Computed values

[r²SCAN] monoclinic Nb2ZrMgO8 (space group P2, no. 3), Zr-site Y (YZr), sublattice concentration 1/4: lattice parameter along the a axis = 4.850 Å, unit cell dimension b = 5.711 Å, c lattice constant = 5.105 Å, ⟨d_NN⟩ (dopant site, 6-fold coordination) = 2.235 Å, relative change in volume per atom = 1.314 %
[r²SCAN+SOC] Mg2Y3Sc (space group P4/mmm), (101) surface, 7.0 Å film (remark: doubtful: it includes the strain energy of another functional's geometry): specific surface energy = 1.1 J m-2
[r²SCAN] cotunnite-type CaH2 (space group Pnma), neutral Ca vacancy, 24-atom cell, Ca-rich: formation energy E_f = 4.1 eV
[HSEsol] orthorhombic Cd3Mg2Se2Te3 (space group Imm2, no. 44), neutral missing Te atom (VTe) (next to 2 Cd and 2 Mg), calculated in a cell of 30 atoms: calculated largest energy gap near the Fermi level = 1.830 eV, calculated HOMO-LUMO gap = 1.830 eV